DFT results

* (10-12) ErFe4B surface (P6/mmm): r2SCAN meta-GGA electron work function 4.10 eV
* (110) SnV2O6 surface (P42/mnm): r2SCAN meta-GGA electron work function 5.40 eV
* (010) Y3As2S surface (Immm): r²SCAN+rVV10 electron work function 2.92 eV
* (02-21) Mg2CoZn3 surface (R-3m): r2SCAN meta-GGA electron work function 4.02 eV
* (012) Sr2Ni5Zn5 surface (Pmmm), without spin polarization: r2SCAN meta-GGA electron work function 3.28 eV
* (11-20) TbPd2Cu3 surface (P6/mmm): r2SCAN meta-GGA electron work function 4.08 eV
* (21-31) TbNi2Ir3 surface (P6/mmm), without spin polarization: r2SCAN meta-GGA electron work function 4.54 eV
* (01-15) Fe4Zn surface (R-3m): r2SCAN meta-GGA electron work function 4.71 eV
* (210) V6AlGe surface (Pm-3): r2SCAN meta-GGA electron work function 4.22 eV
* (20-21) CaCu5-type SrCu5 surface: r2SCAN meta-GGA electron work function 3.23 eV
* (314) Ca4Hg3Bi surface (I4/mmm): r2SCAN meta-GGA electron work function 3.07 eV
* (11-22) Zr5Sb3O surface (P63/mcm): r2SCAN meta-GGA electron work function 3.74 eV